Sn₄Al₂O₁₁ (space group P1̄) was studied in r2SCAN+D3(BJ) (remark: without LO-TO splitting), where its top zone-centre optical mode equals 1026 cm⁻¹.
ordered In₀.₂₅Al₀.₇₅Sb₀.₅P₀.₅ (space group P3m1) was studied in PBEsol, where its elastic stiffness coefficient c44 equals 24.49 GPa, its ν (Hill average) equals 0.287, its empirically predicted hardness HV equals 4.637 GPa, its longitudinal wave velocity of the polycrystalline aggregate equals 5.053 km/s, its transverse elastic wave velocity in the polycrystal equals 2.761 km/s and its θD from elastic constants equals 310.1 K.
Ni₂PtSi₄ (space group R3̄m) (pressurized to 6 GPa) was studied in PBEsol (remark: without LO-TO splitting), where its top zone-centre optical mode equals 405 cm⁻¹.
Within MACE-MPA-0 (machine-learned potential), SrRu2S4O2 (space group C2) (-1% biaxial strain in the (001) plane) (remark: doubtful: it relaxed to a cell whose proportions differ from the given one's by over 8%; without LO-TO splitting) is found to have a top zone-centre optical mode of 431 cm⁻¹.
Ti4S5Te3 (space group P3m1) was studied in LDA, where its density of states N(E) averaged over approximately EF ± 0.4 eV equals 0.564 states/eV per atom.
Sc2InN3 (space group P-3m1) was studied in r2SCAN0, where its average volume per atom equals 11.7 Å^3/atom.
Within HSE06, MgLi₂SiSe₃S (space group P1) is found to have a calculated energy band gap of 3.98 eV.
Pb4S2SeTe (space group Cm) was studied in LDA, where its calculated energy band gap equals 0.29 eV.
BaKSb (space group P4/nmm) was studied in WC, where its strong-absorption onset (α = 10 μm⁻¹) equals 1.724 eV, its R(589 nm) equals 37.01 %, its optical constant n at 589 nm equals 3.637, its Im(ñ) at 589 nm equals 1.262, its optical constant n at 193 nm equals 0.857 and its Im(ñ) at 193 nm equals 1.023.
Cd2Hg2SeTe3 (space group P3m1) was studied in LDA, where its isotropic shear modulus μ (Hill approximation) equals 14.16 GPa, its polycrystalline Young's modulus (Hill) equals 38.64 GPa, its elastic stiffness coefficient c11 equals 66.99 GPa, its elastic stiffness coefficient c12 equals 40.42 GPa, its elastic stiffness coefficient c13 equals 32.80 GPa and its elastic stiffness coefficient c33 equals 80.01 GPa.
OsSc₂Ca₃ (space group P4/mmm) was studied in LDA (VWN), where its density of states N(E) averaged over approximately EF ± 0.2 eV equals 0.893 states/eV per atom.
CaMgTe2 (space group R-3m) was studied in r2SCAN0, where its average volume per atom equals 29.1 Å^3/atom.
Sr2NiO3 (space group Immm) was studied in r²SCAN, where its density equals 5.543 g/cm3, its average nearest-neighbor distance equals 2.104 Å, its lattice parameter along the a axis equals 3.579 Å, its lattice constant b equals 3.783 Å, its cell length c equals 12.47 Å and its average distance from the Ni site to its 4 nearest neighbors equals 1.898 Å.
Within TASK, YNa₂RbCl₆ (space group R3) (remark: doubtful) is found to have an electron band mass of 6.59 m_0.
Within HSE06, Cs4KF5 (space group I4) (remark: doubtful: it includes the strain energy of another functional's geometry) is found to have an enthalpy of formation of -2.70 eV per atom.
Ni₃La₂Ge (space group P6̄m2) ((0001) biaxial strain, ε = -0.5%) was studied in MACE-MPA-0 (machine-learned potential), where its strain energy equals 0.420 meV per atom and its mean in-plane normal stress in the tension-positive convention equals -0.672 GPa.
ordered Mg₀.₂₅Cd₀.₅Hg₀.₂₅Te (space group P4̄2m) (pressurized to 1 GPa) was studied in MACE-MPA-0 (machine-learned potential) (remark: without LO-TO splitting), where its top zone-centre optical mode equals 227 cm⁻¹.
Within optB88-vdW, Y₂SbTe (space group R3̄m) is found to have a density of states N(E) averaged over approximately EF ± 0.2 eV of 0.423 states/eV per atom and a Fermi velocity averaged over the Fermi surface of 6.336 10⁵ m/s.
Cu₆S₂Se (space group I4/mmm) was studied in r²SCAN, where its density equals 6.564 g/cm3, its average nearest-neighbor distance equals 2.395 Å, its lattice parameter along the a axis equals 3.934 Å, its cell length c equals 17.14 Å and its first-shell ⟨d⟩ at the Cu site equals 2.633 Å.
Within HSE06, ordered Mg₀.₄Zn₀.₆Se₀.₈Te₀.₂ (space group R3m) (under uniaxial strain of -3.6% in the [11̄00] direction) is found to have a softest optical mode frequency at q = 0 (negative if unstable) of 26.69 cm⁻¹.
Within BEEF-vdW, Ti3S2Te4 (space group P3m1) (at 4 GPa) (remark: doubtful: the average over energy may be far from the value at the Fermi level itself, and can even change the other way) is found to have a density of states N(E) averaged over approximately EF ± 0.2 eV of 0.471 states/eV per atom.
BaAg2TiF8 (space group P2/m) was studied in PET-MAD-S 1.6 (machine-learned potential) (remark: without LO-TO splitting), where its top zone-centre optical mode equals 587 cm⁻¹.
Within PBEsol, Ag3BiS4 (space group I-42m) is found to have a density of states N(E) averaged over approximately EF ± 0.2 eV of 0.566 states/eV per atom, an isotropic shear modulus μ (Hill approximation) of 11.31 GPa, a polycrystalline Young's modulus (Hill) of 32.01 GPa, an elastic stiffness coefficient c11 of 72.09 GPa, an elastic stiffness coefficient c12 of 58.78 GPa and an elastic stiffness coefficient c13 of 58.66 GPa.
MgZr3 (space group P63/mmc) was studied in SG4 (remark: doubtful: the average over energy may be far from the value at the Fermi level itself, and can even change the other way), where its density of states N(E) averaged over approximately EF ± 0.2 eV equals 1.238 states/eV per atom.